Computed values

Task: estimate the r²SCAN+rVV10 on rev-vdW-DF2 geometries result for an ordered monolayer of the thiol C8H18S (R-SH → RS* + H*, R = octyl, H* on a surface anion) on bare tetragonal SrTiO3(001), SrO-ended (4.95 molecules per nm², 3 per cell) (remark: not checked against measurements; protons moved, so the layer isn't quite the equation's product).
Answer: reaction energy per molecule (from the uncoated surface and the gas, negative if favourable) -1.85 eV

Q: What does HSE06 on r²SCAN+rVV10 geometries give for Al,Gd-codoped t-Hf0.5Zr0.5O2 (P42/nmc) with 3.12% Al and 3.12% Gd on the cation sublattice and 1.56% of O sites vacant for charge compensation (stress-free, one quasi-random Hf15Zr15AlGdO63 cell) (remark: not checked against measurements; 4f levels left out)?
A: The calculated band gap (counting any defect levels) is 5.75 eV.